With DFT (LDA), we obtain for a 2D form of 1T-tin diselenide (1 layer) a formation energy of -0.26 eV per atom.